Calculated properties

Within DFT (r2SCAN), NaLi2AsS4 (I-42m) is found to have an As–S nearest-neighbor distance of 2.17 Å, a Li–S nearest-neighbor distance of 2.44 Å and a Na–S nearest-neighbor distance of 2.94 Å. DyHBr2 (#160) was studied in r2SCAN+rVV10 (remark: 4f levels left out), where its E_above_hull equals 0.0 meV per atom and its theoretical density equals 6.14 g/cm3. Hf2Co3Si (#194) was studied in DFT (r2SCAN), where its Hf 5d orbital occupancy per atom equals 3.2, its mean energy of the filled hafnium 5d states measured from the Fermi level equals -2.74 eV, its Co 3d orbital occupancy per atom equals 7.9, its mean energy of the filled cobalt 3d states measured from the Fermi level equals -1.87 eV, its Si 3p orbital occupancy per atom equals 3.1 and its mean energy of the filled silicon 3p states measured from the Fermi level equals -4.18 eV. Na3Mg2TaO6 (#12) was studied in DFT (r2SCAN), where its electron effective mass along the b axis equals 1.5 m_e, its effective mass of electrons at an angle of 3° to the normal of the (100) plane equals 1.8 m_e and its electron effective mass in a direction tilted 3 degrees from the c axis equals 3.5 m_e. Within DFT (r2SCAN), Mg4P6N12Te (#217) is found to have an energy separation between the two highest valence bands of 0.00 eV. Ca2NiO3Br (#129) was studied in r2SCAN+U+rVV10, where its intensity reflection coefficient at 450 nm equals 15 %, its intensity reflection coefficient at 550 nm equals 11 %, its intensity reflection coefficient at 633 nm equals 10 % and its intensity reflection coefficient at 650 nm equals 10 %. Within DFT (r2SCAN), PdIn8Sn2 (#12) is found to have an interband contribution to ε_2 at 3 eV of 8.1 and an interband contribution to ε_2 at 5 eV of 2.5. Within DFT (r2SCAN), Ba4CaMg3 (#47) is found to have a stiffness matrix element C11 of 21.3 GPa, a stiffness matrix element C12 of 11.8 GPa, a stiffness matrix element C13 of 11.9 GPa, a stiffness matrix element C22 of 30.9 GPa, a stiffness matrix element C23 of 0.8 GPa and a stiffness matrix element C33 of 31.5 GPa. YRhSb2 (P4/nmm) was studied in DFT (r2SCAN), where its magnitude of the spin contribution to the rhodium magnetic moment in the presence of SOC equals 0.36 μ_B and its total spin moment M_spin with spin–orbit coupling (SOC) equals 0.40 μB per formula unit. Within r2SCAN+rVV10, BaCaS2 (#194) is found to have an E_above_hull of 62 meV per atom, an atomization energy per atom of 5.05 eV atom⁻¹ and a theoretical density of 3.69 g/cm3. Within DFT (r2SCAN), Sr3Au2Al4 (C2/m) is found to have a spectral extent of optical hyperbolicity of 0.00 eV and an interband ε_2 averaged over 800–2500 nm of 32. Within DFT (r2SCAN), Sc3Pd2Al (#123) is found to have an interband contribution to ε_2 at 0.5 eV of 51, an interband contribution to ε_2 at 0.75 eV of 43, an interband contribution to ε_2 at 1 eV of 26, an interband contribution to ε_2 at 1.25 eV of 19, an interband contribution to ε_2 at 1.5 eV of 17 and an interband contribution to ε_2 at 2 eV of 13. SrCuMg(PO4)2 (#2) was studied in r2SCAN+U, where its highest spin moment in any atom-centred sphere equals 0.74 μ_B. K6HgBr8 (#148) was studied in r2SCAN+rVV10, where its calculated VBM–CBM gap equals 2.80 eV. SrLaMnSbO6 (Pc) was studied in r2SCAN+U, where its B_0 equals 143 GPa. NaTlIn2Br8 (R32) was studied in hybrid DFT (HSE06), where its calculated VBM–CBM gap equals 4.09 eV. Within DFT (r2SCAN), Mg2CrPd8 (#12) is found to have an average volume of magnesium atoms by Bader partitioning of 5.4 Å³, an average volume of chromium atoms by Bader partitioning of 11.0 Å³ and an average volume of palladium atoms by Bader partitioning of 18.1 Å³. C6H2Cl3NO2 (#2) was studied in r2SCAN+rVV10, where its average net Bader charge per C atom equals 0.13 e, its average net Bader charge per H atom equals 0.16 e, its average net Bader charge per O atom equals -0.48 e, its average net Bader charge per N atom equals 0.38 e and its average net Bader charge per Cl atom equals -0.17 e. LaRhAg2 (#139) was studied in DFT (r2SCAN), where its Ag 4d orbital occupancy per atom equals 9.8 and its mean energy of the filled silver 4d states measured from the Fermi level equals -4.81 eV. Within r2SCAN+rVV10, Tl2PaI2Br4 (C2/m) is found to have a magnetic moment at the Pa site of 0.97 μ_B. Within r2SCAN+U, CaMn4O8 (#2) is found to have a zz component of the Ca electric-field-gradient tensor in its principal axis system of -4.88 ×10²¹ V/m², a Ca-site field-gradient asymmetry parameter of 0.30, an absolute value of the nuclear quadrupole coupling constant of calcium of 4.81 MHz and a maximum calcium nuclear quadrupole resonance (NQR) frequency of 1.02 MHz. Within r2SCAN+rVV10, Tl3CeCl7 (#8) is found to have an average net Bader charge per Tl atom of 0.77 e, an average net Bader charge per Ce atom of 2.21 e and an average net Bader charge per Cl atom of -0.65 e. ZrNiZn2 (Pmmn) was studied in DFT (r2SCAN), where its spectral extent of optical hyperbolicity equals 0.00 eV and its interband ε_2 averaged over 800–2500 nm equals 46. Within DFT (r2SCAN), La2CoN3 (Immm) is found to have an intensity reflection coefficient at 450 nm of 29 %, an intensity reflection coefficient at 550 nm of 29 %, an intensity reflection coefficient at 633 nm of 30 % and an intensity reflection coefficient at 650 nm of 30 %. FrUBr6 (#166) was studied in r2SCAN+U, where its E_above_hull equals 0.0 meV per atom and its theoretical density equals 4.54 g/cm3. NiHfON (#11) was studied in DFT (r2SCAN), where its stiffness matrix element C44 equals 82.4 GPa, its stiffness matrix element C55 equals 20.8 GPa, its stiffness matrix element C66 equals 95.9 GPa, its stiffness matrix element C15 equals 16.1 GPa, its stiffness matrix element C25 equals 1.1 GPa and its stiffness matrix element C35 equals 3.5 GPa. C3H18N3Na3O9S3 (#148) was studied in r2SCAN+rVV10, where its absolute value of the nuclear quadrupole coupling constant of sulfur equals 33.9 MHz and its maximum sulfur nuclear quadrupole resonance (NQR) frequency equals 18.3 MHz. Within DFT (r2SCAN), HfMn3B2 (P6/mmm) is found to have an interband ε_2 averaged over 800–2500 nm of 31. Within DFT (r2SCAN), LaIrGa2Al4 (P4/mmm) is found to have an average volume of lanthanum atoms by Bader partitioning of 22.8 Å³, an average volume of iridium atoms by Bader partitioning of 40.0 Å³, an average volume of gallium atoms by Bader partitioning of 26.5 Å³ and an average volume of aluminum atoms by Bader partitioning of 8.6 Å³. Within DFT (r2SCAN), RhPtGe2 (P21/m) is found to have a B_0 of 171 GPa. Within DFT (r2SCAN), Hf2ZrCo2Si3 (#63) is found to have a Hf 5d orbital occupancy per atom of 3.2, a mean energy of the filled hafnium 5d states measured from the Fermi level of -2.66 eV, a Zr 4d orbital occupancy per atom of 3.2, a mean energy of the filled zirconium 4d states measured from the Fermi level of -2.02 eV, a Co 3d orbital occupancy per atom of 8.0 and a mean energy of the filled cobalt 3d states measured from the Fermi level of -2.10 eV. La4MgGa2 (#166) was studied in DFT (r2SCAN), where its N(E_F) equals 0.94 per eV per atom.